Simulation summary

When elpasolite K$_2$NaScF$_6$ is calculated with DD-r2SCANH, the difference between the lowest direct and fundamental band gaps (E$_{dir}$ − E$_g$) in DD-r2SCANH is 0.00 eV.

When SrUO4 (R-3m) is calculated with DD-r2SCANH with spin-orbit coupling, the difference between the lowest direct and fundamental band gaps (E$_{dir}$ − E$_g$) in DD-r2SCANH is 0.29 eV.